1. amorphous InGaZnO4 generated with a cooling rate of 270 K/ps, Ga atom (bonded to 4 O; 3.01 Å from the defect) at an O vacancy (charge 0; the missing O was bonded to 1 In and 2 Ga; nearest metals Ga at 1.7 Å, In at 2.0 Å, Ga at 2.1 Å, Ga at 3.0 Å and Zn at 3.3 Å): r2SCAN (remark: such values missed their lab check; a learned potential made the glass; the sign means little, as η is near 1) ⁷¹Ga quadrupolar coupling constant C_Q 20.4 MHz, asymmetry parameter of the nuclear quadrupole interaction 0.94